[Boltzmann equation in r2SCAN+rVV10] tetragonal In2GeSe (I-42d): fractional contribution of intermode tunnelling to κph at T = 300 K from the phonon Boltzmann equation in r2SCAN = 2.00 %, ratio of largest to smallest principal lattice thermal conductivity at 300 K from the phonon Boltzmann equation at the r²SCAN level = 1.06, lattice thermal conductivity along the least conductive direction at 300 K (BTE, r2SCAN) = 6.15 W/(m·K), ⟨Γ/ω⟩ (phonon BTE, r2SCAN, 300 K) = 1.60 %, isotropic average of the lattice thermal conductivity tensor at 300 K (Boltzmann transport, r2SCAN meta-GGA) = 6.38 W/(m·K)
[Boltzmann equation in r2SCAN] rhombohedral magnesium zirconate (MgZrO3) (R3c): fractional contribution of intermode tunnelling to κph at T = 300 K from the phonon Boltzmann equation in r2SCAN = 3.54 %, ratio of largest to smallest principal lattice thermal conductivity at 300 K from the phonon Boltzmann equation at the r²SCAN level = 1.10, lattice thermal conductivity along the least conductive direction at 300 K (BTE, r2SCAN) = 10.27 W/(m·K), mean phonon Γ/ω (r2SCAN, 300 K) = 1.5 %, isotropic average of the lattice thermal conductivity tensor at 300 K (Boltzmann transport, r2SCAN meta-GGA) = 10.60 W/(m·K)
[Boltzmann equation in r2SCAN+rVV10] trigonal Ca2Bi2Se5 (P-3m1): fractional contribution of intermode tunnelling to κph at T = 300 K from the phonon Boltzmann equation in r2SCAN = 6.50 %, ratio of largest to smallest principal lattice thermal conductivity at 300 K from the phonon Boltzmann equation at the r²SCAN level = 3.89, vdW-corrected r2SCAN phonon thermal conductivity κph in the direction of poorest heat conduction at 300 K = 0.82 W/(m·K), r2SCAN+vdW average phonon linewidth-to-frequency ratio at 300 K = 1.9 %, isotropic average of the lattice thermal conductivity tensor at 300 K (Boltzmann transport, r2SCAN meta-GGA) = 2.40 W/(m·K)
[Boltzmann equation in r2SCAN] Cu2Ta4O11 (C2/c): fractional contribution of intermode tunnelling to κph at T = 300 K from the phonon Boltzmann equation in r2SCAN = 48.86 %, ratio of largest to smallest principal lattice thermal conductivity at 300 K from the phonon Boltzmann equation at the r²SCAN level = 1.71, lattice thermal conductivity along the least conductive direction at 300 K (BTE, r2SCAN) = 1.22 W/(m·K), ⟨Γ/ω⟩ (phonon BTE, r2SCAN, 300 K) = 7.05 %, isotropic average of the lattice thermal conductivity tensor at 300 K (Boltzmann transport, r2SCAN meta-GGA) = 1.51 W/(m·K)
[Boltzmann equation in r2SCAN+rVV10] chalcopyrite CdSiAs2 (I-42d): fractional contribution of intermode tunnelling to κph at T = 300 K from the phonon Boltzmann equation in r2SCAN = 2.00 %, ratio of largest to smallest principal lattice thermal conductivity at 300 K from the phonon Boltzmann equation at the r²SCAN level = 1.13, lattice thermal conductivity along the least conductive direction at 300 K (BTE, r2SCAN) = 6.87 W/(m·K), ⟨Γ/ω⟩ (phonon BTE, r2SCAN, 300 K) = 1.00 %, isotropic average of the lattice thermal conductivity tensor at 300 K (Boltzmann transport, r2SCAN meta-GGA) = 7.45 W/(m·K), average κ_lat (r2SCAN+vdW, 300 K, grain size 20 nm) = 1.708 W/(m·K)
[Boltzmann equation in r2SCAN] cubic GaAl3As4 (P-43m): fractional contribution of intermode tunnelling to κph at T = 300 K from the phonon Boltzmann equation in r2SCAN = 1.00 %, ratio of largest to smallest principal lattice thermal conductivity at 300 K from the phonon Boltzmann equation at the r²SCAN level = 1.00, lattice thermal conductivity along the least conductive direction at 300 K (BTE, r2SCAN) = 48.48 W/(m·K), ⟨Γ/ω⟩ (phonon BTE, r2SCAN, 300 K) = 0.30 %, isotropic average of the lattice thermal conductivity tensor at 300 K (Boltzmann transport, r2SCAN meta-GGA) = 48.48 W/(m·K)
[Boltzmann equation in r2SCAN] monoclinic Ba6Ga2O (P2_1/c): fractional contribution of intermode tunnelling to κph at T = 300 K from the phonon Boltzmann equation in r2SCAN = 18.09 %, mean phonon Γ/ω (r2SCAN, 300 K) = 5.1 %
[Boltzmann equation in r2SCAN+rVV10] orthorhombic Mg3MoN4 (Pmn2_1): fractional contribution of intermode tunnelling to κph at T = 300 K from the phonon Boltzmann equation in r2SCAN = 0.69 %, ratio of largest to smallest principal lattice thermal conductivity at 300 K from the phonon Boltzmann equation at the r²SCAN level = 1.30, lattice thermal conductivity along the least conductive direction at 300 K (BTE, r2SCAN) = 33.54 W/(m·K), ⟨Γ/ω⟩ (phonon BTE, r2SCAN, 300 K) = 0.62 %, average lattice thermal conductivity at 300 K (r2SCAN+rVV10) = 39.6 W/(m·K)